CHGNet 0.3.0 (machine-learned potential) run on inverse Heusler Mn2CoGe (F-43m), +1% uniaxial strain along [001] finished: strain energy per atom = 0.026 meV per atom, stress along the uniaxial loading direction (positive for tension) = 0.053 GPa
RPBE run on Sc2CoFeO6 (R3) (remark: doubtful: it includes the strain energy of another functional's geometry) finished: ΔHf = -2.15 eV per atom
DFT-PBE run on Pb3GeSn2 (Imm2), +1.5% biaxial strain in the (010) plane finished: density of states within about 0.2 eV of the Fermi energy = 0.213 states/eV per atom, strain energy per atom = 3.249 meV per atom, mean biaxial stress (tension positive) = 0.878 GPa
DFT-PBEsol run on B2 AuZn finished: density of states within about 0.2 eV of the Fermi energy = 0.246 states/eV per atom, mean Fermi velocity ⟨vF⟩ = 14.44 10⁵ m/s